First-principles data

bare TiN(100), surface Ti atom (bonded to 5 N, and to O of the adsorbate; 0.1 Å below the adsorbate-free surface's top heavy atom; one of 2 alike) beside intact adsorbed MeSO3H, coverage 0.86 per nm²
functional: PBEsol ΔSCF on r²SCAN+rVV10 geometries
remark: its lab check passed, but had no case like this; its calibration, in a metal, may not carry over; at best metastable, as a reacted form is lower
Ti 2p3/2 binding energy (referenced to the Fermi level, calibrated to one measured line): 454.80 eV